Cs2Sn(IO3)6 (R-3, #148), at 300 K by r2SCAN meta-GGA => lattice thermal conductivity 1.0 W/(m K), isotopically pure lattice thermal conductivity 1.0 W/(m K), lattice thermal conductivity in 100 nm grains 0.88 W/(m K), lattice thermal diffusivity 0.55 mm²/s, isochoric heat capacity 1.87 MJ/(m³ K), heat capacity weighted anharmonic linewidth percent of frequency 3.3
sulvanite-type Cu3VTe4 by r²SCAN with spin–orbit coupling (remark: The undoped crystal's own electrons and holes change the coefficient by 10 μV/K or more up to 10¹⁸ per cm³ at 600 K and up to 10¹⁹ at 900 K, and the second set's often at heavier doping and lower temperature too. Those values hang on the gap, and on giving electrons and holes the same relaxation time. r2SCAN usually makes a gap too narrow. HSE06 gives these bands a gap of 1.00 eV) => undoped conductivity over relaxation time (600 K) 0.028 ×10¹⁸ per Ω m s, undoped conductivity over relaxation time (900 K) 0.41 ×10¹⁸ per Ω m s
MgMo2O7 (P21, #4), valence-band holes by r²SCAN with spin–orbit coupling (remark: The holes are so heavy that they may hop rather than move in bands, which the calculation assumes) => highest power factor over relaxation time (300 K) 3.0 ×10¹⁰ W/(m K² s), highest power factor over relaxation time (600 K) 2.4 ×10¹⁰ W/(m K² s), highest power factor over relaxation time (900 K) 2.3 ×10¹⁰ W/(m K² s)
half-Heusler MgPtSb by r2SCAN meta-GGA => mean on site force constant (Mg) 80 N/m, mean on site force constant (Pt) 112 N/m, mean on site force constant (Sb) 133 N/m